| formula | case | functional | remark | result |
|---|---|---|---|---|
| a-InGaO (In:Ga = 1:5) | O atom (bonded to 1 In and 2 Ga; 3.50 Å from the defect) at an O vacancy (charge +2; the missing O was bonded to 1 In and 2 Ga; nearest metals Ga at 2.4 Å, Ga at 2.6 Å, In at 2.6 Å, In at 3.0 Å and Ga at 3.1 Å) | r²SCAN | such values missed their lab check; a learned potential made the glass; includes a lasting rearrangement of the glass | ¹⁷O QCC (C_Q) 5.68 MHz; η (EFG) 0.52 |
| a-GaZnO (Ga:Zn = 5:1) | O atom (bonded to 2 Ga and 1 Zn; 3.75 Å from the defect) at an O vacancy holding one H (charge -1; as H on metal; the missing O was bonded to 3 Ga; nearest metals Ga at 1.6 Å, Ga at 1.7 Å, Ga at 2.1 Å, Ga at 3.2 Å and Ga at 3.6 Å) | HSE06 on r2SCAN geometries | such values missed their lab check; a learned potential made the glass; metals trap two of the electrons | ¹⁷O QCC (C_Q) 4.71 MHz |
| a-GaZnO (Ga:Zn = 2:1) | O atom (bonded to 3 Ga and 1 Zn; 3.71 Å from the defect) at an O vacancy with one H 3.5 Å away (charge -1; as H on metal; the missing O was bonded to 2 Ga and 1 Zn; the metals nearest to the vacant site are Ga at 1.3 Å, Ga at 1.8 Å, Zn at 2.1 Å, Ga at 3.2 Å and Ga at 3.5 Å) | HSE06 on r2SCAN geometries | such values missed their lab check; a learned potential made the glass; metals trap two of the electrons | ¹⁷O QCC (C_Q) 3.51 MHz |
| a-InGaO (In:Ga = 2:1) | O atom (bonded to 3 In; 2.72 Å from the defect) at an O vacancy with one H 4.3 Å away (charge -1; as H on metal; the missing O was bonded to 2 In and 1 Ga; the metals nearest to the vacant site are In at 1.8 Å, In at 2.0 Å, In at 2.2 Å, In at 2.3 Å and In at 3.8 Å) | r²SCAN | such values missed their lab check; a learned potential made the glass; it may ionize in a larger cell; metals trap two of the electrons, and in HSE06 such forms are almost never as stable as charge +1 | ¹⁷O QCC (C_Q) 5.95 MHz; η (EFG) 0.43 |
| amorphous In-Zn oxide (In:Zn = 1:2) | O atom (bonded to 2 In and 2 Zn; 3.48 Å from the defect) at an O vacancy (charge +2; the missing O was bonded to 2 In and 2 Zn; nearest metals In at 2.2 Å, Zn at 2.2 Å, In at 2.3 Å, Zn at 2.8 Å and Zn at 3.4 Å) | HSE06 on r2SCAN geometries | such values missed their lab check; a learned potential made the glass | ¹⁷O QCC (C_Q) 1.78 MHz |
| amorphous In-Zn oxide (In:Zn = 5:1) | O atom (of a hydroxyl; neighbours In at 2.09 Å (which has 5 O), In at 2.16 Å (6 O); H at 0.978 Å; 0.98 Å from the defect) at an O vacancy holding two H (charge +2; as one H on metal and a hydroxyl; the missing O was bonded to 2 In and 1 Zn; nearest metals Zn at 1.8 Å, In at 2.2 Å, In at 2.5 Å, In at 3.4 Å and In at 3.4 Å) | LAK on r2SCAN geometries | such values missed their lab check; a learned potential made the glass | ¹⁷O QCC (C_Q) -5.90 MHz; η (EFG) 0.72 |
| amorphous In-Ga-Zn-O (In:Ga:Zn = 3:2:1) | O atom (bonded to 3 In and 1 Ga at 2.05 to 2.20 Å), defect-free, quenched sample 7 | LAK on r2SCAN geometries | such values missed their lab check; a learned potential made the glass | ¹⁷O QCC (C_Q) -1.95 MHz |
| amorphous In-Ga oxide (In:Ga = 1:2) | O atom (bonded to 2 In and 1 Ga; 2.97 Å from the defect) at interstitial H (charge -1; as H on metal; nearest metals Ga at 1.7 Å, In at 2.1 Å, Ga at 2.5 Å, Ga at 3.1 Å and Ga at 3.4 Å) | LAK on r2SCAN geometries | such values missed their lab check; a learned potential made the glass; usually not the lowest form at this charge | ¹⁷O QCC (C_Q) 5.47 MHz |
| a-GaZnO (Ga:Zn = 1:1) | O atom (bonded to 1 Ga and 3 Zn at 1.87 to 2.03 Å), defect-free, quenched sample 5 | r2SCAN with semicore states | such values missed their lab check; a learned potential made the glass | ¹⁷O QCC (C_Q) -1.18 MHz |
| amorphous In-Ga-Zn-O (In:Ga:Zn = 1:2:1) | O atom (bonded to 2 Ga and 1 Zn; 2.91 Å from the defect) at an O vacancy holding one H (charge -1; as H on metal; the missing O was bonded to 1 In and 2 Zn; nearest metals Zn at 1.7 Å, Zn at 1.9 Å, In at 2.3 Å, Ga at 3.3 Å and Ga at 3.7 Å) | LAK on r2SCAN geometries | such values missed their lab check; a learned potential made the glass; metals trap two of the electrons, and in HSE06 such forms are almost never as stable as charge +1 | ¹⁷O QCC (C_Q) 5.49 MHz |
| amorphous In-Ga-Zn-O (In:Ga:Zn = 1:4:1) | O atom (bonded to 2 Ga and 1 Zn; 3.09 Å from the defect) at an O vacancy holding one H (charge +1; as H on metal; the missing O was bonded to 1 In, 1 Ga and 1 Zn; nearest metals Ga at 1.9 Å, In at 2.2 Å, Zn at 2.2 Å, Ga at 3.4 Å and Ga at 3.6 Å) | HSE06 on r2SCAN geometries | such values missed their lab check; a learned potential made the glass | ¹⁷O QCC (C_Q) 6.13 MHz |
| amorphous In-Ga-Zn-O (In:Ga:Zn = 2:3:1) | O atom (bonded to 3 Ga; 3.01 Å from the defect) at an O vacancy holding one H (charge +1; as H on metal; the missing O was bonded to 2 In and 2 Ga; nearest metals Ga at 1.9 Å, Ga at 2.2 Å, In at 2.4 Å, In at 2.4 Å and Zn at 3.5 Å) | HSE06 on r2SCAN geometries | such values missed their lab check; a learned potential made the glass | ¹⁷O QCC (C_Q) 5.50 MHz |